DFT results

| Crystal | Case | Theory | Remark | Integrated IR absorption intensity per cell, summed over both in-plane polarisations [km/mol] |
|---|---|---|---|---|
| α-cristobalite SiO2(101) with 4.9 single silanols per nm² | band of the torsion of OH bonded to Hf (one mode per cell) at the reacting site before the step Hf-O-H* + SiH(NMe2)3 → Hf-O-SiH(NMe2)2* + HNMe2 (earlier: HfCl4 binds at O-H and loses Cl as HCl, then H2O replaces the grafted group's Cl with OH, releasing HCl (three times)), 1.6 nm² cell | DFT (PBEsol) | not checked against measurements; less sure, as it couples to atoms that were held; rough, from few k-points | 9.2 |